Simulation summary

r2SCAN with semicore states run on non-crystalline InGaZnO4 formed by cooling at 3 kelvin per picosecond, O atom (bonded to 3 In and 1 Ga at 1.97 to 2.31 Å), non-defective cell, melt-quench realization 2 (remark: such values missed their lab check; a learned potential made the glass) finished: quadrupole coupling C_Q of ¹⁷O = -2.27 MHz
RPBE ΔSCF on r2SCAN+rVV10 geometries run on adsorbate-free Mo(110), C atom (bonded to 3 H and C; one of 2 alike) of intact adsorbed 3-hexyne, adsorption density 0.89 nm⁻² (remark: its lab check passed, but had no case like this) finished: core-level C 1s binding energy (from the Fermi level, calibrated to one measured line) = 284.88 eV